Computed values

Within DFT (PBEsol), TaVC2 (space group P4/mmm) is found to have an E_form of -0.54 eV/atom.
BaAl2B2O7 (space group R32) was studied in r2SCAN meta-GGA (remark: doubtful: it includes the strain energy of another functional's geometry), where its E_form equals -3.03 eV/atom.
Within MACE-MPA-0 (machine-learned potential), Al6GaBAs8 (space group P3m1) is found to have an E_form of -0.31 eV/atom.
Rb2FCl (space group P4/mbm) was studied in DFT (PBEsol) (remark: doubtful: it includes the strain energy of another functional's geometry), where its E_form equals -2.26 eV/atom.
Within PET-OMat-S (machine-learned potential), BaFe2PAs (space group I4mm) is found to have an E_form of -0.68 eV/atom.
TiVC2 (space group R-3m) was studied in DFT (PBE), where its E_form equals -0.71 eV/atom.
Within r2SCAN meta-GGA, BaSn3 (space group P6_3/mmc) (remark: doubtful: it includes the strain energy of another functional's geometry) is found to have an E_form of -0.48 eV/atom. Measurements on it find a formation enthalpy of -46.5 kcal/mol, or -0.504 eV/atom (298 K).
IrCoSi2 (space group P2_1) was studied in DFT (PBEsol) (remark: doubtful: it includes the strain energy of another functional's geometry), where its E_form equals -0.64 eV/atom.
Within r2SCAN meta-GGA, zinc-blende CdSe (space group F-43m) is found to have an E_form of -0.76 eV/atom. Experiment gives CdSe (α, P63mc) a formation enthalpy of -147.1 kJ/mol (298.15 K, third-law evaluation, Knudsen effusion vapour pressure).
Mn3Co2Ni7 (space group P2/m) was studied in DFT (PBEsol), where its E_form equals -0.04 eV/atom.
Within MACE-MPA-0+D3(BJ) (machine-learned potential), Zr3GeSi2N8 (space group Pm) is found to have an E_form of -1.03 eV/atom.
Within r2SCAN meta-GGA, V2CN (space group P4/mmm) (remark: doubtful: it includes the strain energy of another functional's geometry) is found to have an E_form of -0.89 eV/atom.